Simulation summary

PBEsol predicts that Ba<sub>2</sub>ScBiO<sub>6</sub> (R-3) (ε<sub>biax</sub> = -2% in the (0001) plane) has an energy relative to the unstrained cell of 10.11 meV/atom and a mean in-plane stress, positive in tension of -5.539 GPa.

r2SCAN predicts that wurtzite-derived Mg<sub>2</sub>PN<sub>3</sub> (ε<sub>biax</sub> = +1% in the (100) plane) has an energy relative to the unstrained cell of 1.838 meV/atom and a mean in-plane stress, positive in tension of 3.007 GPa.